DFT results

With r2SCAN+rVV10, we obtain for the etch step (*O)4Si + HCl(g) → (*O)3SiCl + *OH (HCl breaking the Si-O back bond) on bare α-quartz SiO2(0001), closed by siloxane bridges (1.44 nm² cell) (remark: one edge is a state of the slab's back) a highest occupied level of the slab relative to the vacuum level before reaction of -8.78 eV and an E_LUMO − E_vac of the slab before reaction of -2.26 eV.
Calculations on an interstitial H atom neighboring a Si antisite on the Hf site in zircon-type HfSiO4 (charge 0, spin 1/2, about C1 symmetry, nucleus: O with 2 Si at 1.66 to 1.68 Å and 1 Hf at 2.31 Å, 1.68 Å from the atom with the most spin) with DFT-HSE06 (remark: this charge is never the stable one) yield a p-orbital spin population in the atom's PAW sphere of 0.031 electrons.
Calculations on one Sr atom on free-standing monolayer InSe with one Se vacancy in the upper face (at its deepest site) with r2SCAN+rVV10 (remark: a lower state that displaces an atom of the sheet isn't counted) yield an atom height above the monolayer mid-plane of -4.41 Å, a Bader charge on the Sr atom of 1.53 e, a Hirshfeld magnetic moment of Sr of 0.00 μB, a N↑ − N↓ of 0.0 μB and a closest Sr–Se distance of 2.87 Å.
Calculations on the surface step CH3OH* → CH3* + OH* on Al-terminated ZrAl3(110) with the D0₂₃ structure with rev-vdW-DF2 (remark: a lower path, on which other bonds change too, may exist) yield a dTS(C-O), breaking bond of 2.15 Å, a magnitude of the imaginary vibrational wavenumber at the saddle point, slab kept rigid of 400 1/cm, a Q_ads^TS (Bader, net) of -0.62 e and a ΔZPE‡ (forward) of -0.14 eV.
Calculations on TaAl3 [I4/mmm] (D022 structure, under a constant hydrostatic pressure of 8 GPa, in tension along [001], other stresses relaxed, stress and strain counted from the hydrostatic state) with DFT-PBEsol (remark: past the first instability in r2SCAN) yield a true tensile stress at 32.5% strain of 39.6 GPa and a true tensile stress at 35% strain of 38.8 GPa.
Calculations on a Si vacancy near the interface of ZrO2/SiO2 on Si (001) (1.7 Å into the Si from interface 1, the upper (001) face of Si against SiO2, at a site bonded to 4 Si) with DFT-HSE06 (remark: one site in one model; a nearby site is lower; a lower state of another sort isn't counted; the defect moves or rebonds away from this site; includes a wider rearrangement of the stack; this method missed its lab check; includes rebonding) yield an E − Ev of Si for the vertical +1 → 0 transition of 0.96 eV, an E(q = 0, geometry of q = +1) − E(q = 0, relaxed geometry) of 0.58 eV and a 1D configuration coordinate offset ΔQ, charge states +1/0 of 18.3 amu^½ Å.
Calculations on the transition state in the aqueous cleavage of the Sn-O bond of Sn(OH)3-OSn(OH)3 (a cluster model of SnO2) by OH⁻ (4 further explicit waters, etchant at 1 mol/L, hydrolysis; at this point: Sn-O breaks) with B3LYP-D4/C-PCM yield a magnitude of the imaginary vibrational frequency of 81 1/cm.
Calculations on a neutral As atom on P's site in clean InP(110) (1.47 nm² cell) with HSE06-D3(BJ)//r2SCAN+rVV10 (remark: r2SCAN+rVV10 missed its lab check) yield an E(top layer) − E(layer 6) of -0.21 eV, an E_seg (layer 6 → layer 2), negative if favorable of 0.00 eV, an energy change on moving the atom from the sixth layer to the third layer of -0.03 eV and a segregation energy from layer 6 to layer 4, negative if favorable of 0.00 eV.
With LAK on r2SCAN geometries, we obtain for an O atom (bonded to 4 In at 2.07 to 2.27 Å) in non-crystalline In–Ga–Zn oxide with [In]:[Ga]:[Zn] = 10:1:1 (defect-free, quenched sample 7) (remark: such values missed their lab check; a learned potential made the glass) a ¹⁷O QCC (C_Q) of 2.02 MHz.
Calculations on an N atom (in C12H33HfN4; bonded to 2 C and Hf; one of 3 alike) of reacted Hf(NEtMe)4 (turned into C12H33HfN4 (with H from the slab, on O)) on amorphous HfO2 with 6.7 OH groups/nm² (coverage 0.42 per nm²) with HSE06 ΔSCF on r2SCAN+rVV10 geometries (remark: not checked against measurements; one small patch, and a learned potential made the glass; other products may be lower) yield a N 1s core-electron binding energy (CEBE) relative to that of N with 2 C and one Hf as bonded neighbors in the free TEMAH molecule of -1.23 eV.
With PBEsol on HSE06 geometries, we obtain for substitutional F on the C site neighboring substitutional As on the Si site in 4H-SiC (4H polytype, charge +1, spin 1/2, on the hexagonal site of Si and the quasi-cubic site of C, about C1 symmetry, nucleus: Si with 4 C at 1.88 to 1.89 Å, 2.94 Å from the atom with the most spin) (remark: the isotropic part lacks core polarization) an isotropic part of the ²⁹Si hyperfine tensor of -36.3 MHz and an anisotropic ²⁹Si hyperfine constant b (A∥ = a + 2b) of -1.73 MHz.
With DD-r2SCAN + one-dimensional multiphonon theory with HSE06 coupling, we obtain for substitutional Fe on the Hf site in HfZrO4 [Pc] (net spin 5 μB at charge +1 and 6 μB at charge 0) (remark: the same atoms are lower as another defect; the spin is unsure; the host also self-traps holes; such values missed their lab check badly, and real capture can be far faster) a direct multiphonon hole capture cross-section at 300 K, charge state 0 of 2.1e-15 cm².
With r2SCAN molecular dynamics, we obtain for one impact of a neutral 25 eV Ar atom on adsorbate-free Ru(0001) (incident along the normal, on a line that passes 1.49 Å from Ru at the top and 1.54 Å from Ru at the top, slab at 0 K, depths below the host's highest atom, negative above it) (remark: one trajectory, not a mean) a kinetic energy (KE) of the substrate atoms at a simulation time of 1.2 fs of 0.00 eV, a kinetic energy (KE) of the substrate atoms at a simulation time of 7.1 fs of 0.00 eV, a kinetic energy (KE) of the substrate atoms at a simulation time of 13 fs of 0.00 eV, a kinetic energy (KE) of the substrate atoms at a simulation time of 19 fs of 0.01 eV, a kinetic energy (KE) of the substrate atoms at a simulation time of 25.4 fs of 0.15 eV and a kinetic energy (KE) of the substrate atoms at a simulation time of 31.9 fs of 1.72 eV.
Calculations on an In atom (bonded to 6 O; 3.45 Å from the defect) at interstitial H (charge -1; as a hydroxyl; nearest metals Zn at 2.6 Å, In at 2.6 Å, In at 2.7 Å, In at 2.8 Å and In at 2.8 Å) in non-crystalline In-Zn oxide of metal composition In:Zn = 5:1 with DFT-r2SCAN (remark: not checked against measurements; a learned potential made the glass; it may ionize in a larger cell; metals trap two of the electrons, and in HSE06 such forms are almost never as stable as charge +1; includes a lasting rearrangement of the glass; without the cell's charged background, about 0.2 eV higher per unit of positive charge; with the core hole its sign may differ) yield an In 1s binding energy shift in the initial-state approximation, relative to the In mean in the pristine film of 0.21 eV and an In 1s binding energy shift without final-state effects, relative to the same atom in the absence of the defect of -0.07 eV.
Calculations on Sn-doped tetragonal ZrO2 (P42/nmc) with 6.25% of the cation sites substituted (clamped to the polar phase's (111) plane at 0% biaxial strain, in its own lowest orientation, one quasi-random Zr30Sn2O64 cell) with DFT (LDA) (remark: not checked against measurements) yield a shortest pseudocubic lattice parameter of 5.031 Å, a middle pseudocubic lattice parameter of 5.037 Å and a longest edge of the pseudocubic cell of 5.141 Å.
Calculations on substitutional N on the O site near the interface of Al2O3 on Al0.25Ga0.75N(0001) (1.7 Å into the amorphous Al2O3 from interface 2, the N face, (000-1), of Al0.25Ga0.75N against Al2O3, at a site bonded to 3 Al, Fermi level at the VBM of Al0.25Ga0.75N, against N2 molecules and O2 molecules) with DFT-HSE06 (remark: one site in one model; not checked against measurements) yield a ΔHf (q = +1) of 4.74 eV and a ΔHf (q = 0) of 5.19 eV.
With DFT-HSE06, we obtain for substitutional Zr on the Al site neighboring substitutional Ga on the Al site in α-Al2O3 [R-3c] (charge 0, spin 1/2, about C1 symmetry, nucleus: Zr with 6 O at 2.00 to 2.19 Å, part of the defect and with the most spin) (remark: this charge is never the stable one) a ∫(ρ↑ − ρ↓) dV over the atom's Voronoi cell of 0.702 electrons, a s contribution to the site's PAW-sphere spin magnetisation of 0.062 electrons, a p-orbital spin population in the atom's PAW sphere of -0.001 electrons, a d-orbital spin population in the atom's PAW sphere of 0.555 electrons and a f-orbital spin population in the atom's PAW sphere of 0.001 electrons.
Calculations on Li interstitial at the (a+c)-type threading dislocation of mixed character in AlN [P6_3mc] (Burgers vector 1/3⟨11-23⟩, line along [0001], glide plane (1-100), lowest core structure found, one defect per 10.0 Å of line) with dielectric-dependent r2SCAN hybrid on r2SCAN geometries (remark: the same calculation in r2SCAN missed its lab check in Si; the core shifts or is rebuilt, so it depends on the defects' spacing; may not be converged with the cell's size) yield an Eb to the dislocation (Eb > 0 attractive), EF at midgap, q_core = 0, q_bulk = +1 of 1.89 eV.
With HSE06 + one-dimensional multiphonon theory, we obtain for a La vacancy defect in rhombohedral LaAlO3 [R-3c] (net spin 4 μB at charge +1 and 3 μB at charge 0) (remark: the spin is unsure; a real capture probably passes through an excited state; from an extrapolated curve; such values missed their lab check badly, and real capture can be far faster) a direct multiphonon hole capture cross-section at 300 K, charge state 0 of 1e-16 cm², a direct multiphonon hole capture cross-section at 150 K, charge state 0 of 2.6e-17 cm², a direct multiphonon hole capture cross-section at 450 K, charge state 0 of 2.1e-16 cm², a nonradiative hole capture coefficient at 300 K, direct multiphonon emission, for a centre initially in charge state 0 of 7.4e-10 cm³/s and an Ea(σp) near 300 K, q = 0 before capture of 0.05 eV.
With rev-vdW-DF2, we obtain for the band of the symmetric Rh-Si stretch of Si bonded to three Rh (one mode per cell) at the reacting site after the step SiH3* → SiH2* + H* (earlier: SiH4 dissociates at its bond to H) on bare rhodium (111) substrate (1.0 nm² cell) (remark: not checked against measurements; two H had left the Si atom beforehand, which the equation doesn't show; the product may have lower forms) an IR intensity per cell with the field normal to the surface of 0.0 km/mol.
With harmonic transition-state theory on optB88-vdW//rev-vdW-DF2, we obtain for the reaction WOCl4* → WCl4* + O* on Si-terminated tetragonal WSi2(112) precovered with 7.2 H per nm² (1.24 nm² cell) (remark: the same calculation in rev-vdW-DF2 missed its lab check on clean surfaces' barriers; the layer rearranges into a higher form than its reference, and a lower one may exist; DFT didn't follow the whole path; may be too fast, as any rise to the separated fragments isn't counted) a base-10 logarithm of the forward reaction rate constant in s⁻¹ at 200 °C of -1.6, a base-10 logarithm of the forward reaction rate constant in s⁻¹ at 300 °C of 1.0 and a base-10 logarithm of the forward reaction rate constant in s⁻¹ at 400 °C of 2.8.
With HSE06 ΔSCF on r2SCAN+rVV10 geometries, we obtain for an I atom (bonded to Si, and to Zr of the surface; accepting 2 H bonds from O) of intact adsorbed SiH2I2 on (-111)-oriented monoclinic ZrO2 after surface hydroxylation (4.5 × 10¹⁴ OH/cm² in bridging sites) (coverage 0.75 per nm²) (remark: not checked against measurements; at best metastable, as a reacted form is lower; a bond of the surface opens) a chemical shift ΔEb of the iodine 3d5/2 binding energy relative to iodine bonded to silicon in SiH2I2 vapour of -3.04 eV.
With DFT-r2SCAN, we obtain for a Zn atom (bonded to 4 O; 3.93 Å from the defect) at an O vacancy holding two H (charge 0; as two H on metals; the missing O was bonded to 2 In and 2 Zn; nearest metals In at 2.0 Å, Zn at 2.0 Å, Zn at 2.2 Å, In at 2.7 Å and Ga at 3.3 Å) in a-InGaZnO4 (cooling rate 3 K/ps) (remark: not checked against measurements; a learned potential made the glass; with the core hole its sign may differ) a Zn 1s binding energy shift in the initial-state approximation, relative to the Zn mean in the pristine film of 0.03 eV and a Zn 1s binding energy shift without final-state effects, relative to the same atom in the absence of the defect of -0.22 eV.
Calculations on (CH3)3CNH2 on Br-precovered Mo(110) (5.3 Br/nm²) (1.12 nm² cell) with RPBE//rev-vdW-DF2 (remark: the same calculation in rev-vdW-DF2 missed its lab check on clean surfaces; the layer rearranges into a higher form than its reference, and a lower one may exist) yield an E_ads (negative if bound) of 0.29 eV and an adsorption energy relative to that on the clean surface (positive = destabilized) of 0.65 eV.